Simulation summary

Formula; Method; Remark; Minimum energy thermochemically required for the reaction at 0 K [eV]
AlH⁻ + AsH3⁺ ion-pair channel of gas-phase AlH(AsH3) under electron impact; B2GP-PLYP-D3(BJ)//ωB97X-D3(BJ); "not checked against measurements; the neutral has a lower form"; 9.73